{"compound": "Ta4TiRa3O15(001) slab", "space_group": "Pc", "method": "r²SCAN", "E_surf [J/m²]": 0.94}
{"compound": "Sr2AsBr(0001) slab", "space_group": "R-3m", "method": "r²SCAN+rVV10", "remark": "may be polar", "E_surf [J/m²]": 0.83}
{"compound": "RbV3O8", "space_group": "P21/m", "system": "(011) surface", "method": "r²SCAN", "E_surf [J/m²]": 0.32}
{"compound": "NiCeTeO6(210) slab", "space_group": "P4_2nm", "method": "r²SCAN+U", "remark": "may be polar", "E_surf [J/m²]": 1.13}
{"compound": "LiInSn2Se6", "space_group": "Cc", "system": "(100) surface", "method": "r²SCAN", "E_surf [J/m²]": 0.28}
{"compound": "SnTi3C2 MAX phase(10-12) slab", "space_group": "P6_3/mmc", "method": "r²SCAN", "E_surf [J/m²]": 1.98}
{"compound": "Zn3HgSe4(100) slab", "space_group": "Pmn2_1", "method": "r²SCAN", "E_surf [J/m²]": 0.30}
{"compound": "MgPt7Ge2", "space_group": "I4/mmm", "system": "(114) surface", "method": "r²SCAN", "E_surf [J/m²]": 1.55}
{"compound": "Y2Na2B2TeO10(010) slab", "space_group": "P2_1/c", "method": "r²SCAN+rVV10", "E_surf [J/m²]": 0.89}
{"compound": "sodium orthoantimonate(10-1) slab", "space_group": "P2/c", "method": "r²SCAN+rVV10", "E_surf [J/m²]": 0.81}
{"compound": "Ti4Al5", "space_group": "I4/mmm", "system": "(101) surface", "method": "r²SCAN", "E_surf [J/m²]": 1.93}
{"compound": "SnBaK2Te4(100) slab", "space_group": "I-42m", "method": "r²SCAN", "E_surf [J/m²]": 0.24}
{"compound": "Fe5Co", "space_group": "P4/mmm", "system": "(112) surface", "method": "r²SCAN", "E_surf [J/m²]": 2.79}
{"compound": "Zn5SeS4(120) slab", "space_group": "I-4", "method": "r²SCAN+rVV10", "E_surf [J/m²]": 0.66}
{"compound": "LiMgGaF6", "space_group": "P42nm", "system": "(110) surface", "method": "r²SCAN", "E_surf [J/m²]": 0.72}
{"compound": "α-manganese molybdate(110) slab", "method": "r²SCAN+U", "E_surf [J/m²]": 0.26}
{"compound": "olivine-type Ca2GeS4(010) slab", "method": "r²SCAN", "E_surf [J/m²]": 0.65}
{"compound": "MgAg2SiTe4(102) slab", "space_group": "I-42m", "method": "r²SCAN", "E_surf [J/m²]": 0.32}
{"compound": "Nb2O13Se4(100) slab", "space_group": "Pc", "method": "r²SCAN+rVV10", "E_surf [J/m²]": 0.60}
{"compound": "In5S5Cl(011) slab", "space_group": "P2_1/m", "method": "r²SCAN", "E_surf [J/m²]": 0.39}
{"compound": "In10MgO16(10-14) slab", "space_group": "R3m", "method": "r²SCAN", "remark": "may be polar", "E_surf [J/m²]": 1.34}
{"compound": "V4Sr4O11(20-1) slab", "space_group": "C2", "method": "r²SCAN", "remark": "may be polar", "E_surf [J/m²]": 1.10}
{"compound": "calcium azide(113) slab", "space_group": "Fddd", "method": "r²SCAN", "E_surf [J/m²]": 0.32}
{"compound": "K3AuO", "space_group": "Pm-3m", "system": "(310) surface", "method": "r²SCAN", "E_surf [J/m²]": 0.33}
{"compound": "Sc2InS", "space_group": "R-3m", "system": "(10-14) surface", "method": "r²SCAN+rVV10", "E_surf [J/m²]": 1.00}
{"compound": "ZrHf(10-12) slab", "space_group": "P-6m2", "method": "r²SCAN", "E_surf [J/m²]": 1.95}
{"compound": "Co5Sc6(010) slab", "space_group": "Immm", "method": "r²SCAN", "E_surf [J/m²]": 1.57}
{"compound": "Mg2BaF6(100) slab", "space_group": "P4/mmm", "method": "r²SCAN", "E_surf [J/m²]": 0.53}
{"compound": "spinel Sc2ZnS4(311) slab", "method": "r²SCAN", "E_surf [J/m²]": 0.76}
{"compound": "Co13Pr3B2(10-12) slab", "space_group": "P6/mmm", "method": "r²SCAN", "E_surf [J/m²]": 1.85}
{"compound": "scandium(III) sulfide(012) slab", "space_group": "Fddd", "method": "r²SCAN", "E_surf [J/m²]": 0.68}
{"compound": "Ca2GaN", "space_group": "Cmcm", "system": "(041) surface", "method": "r²SCAN", "E_surf [J/m²]": 0.84}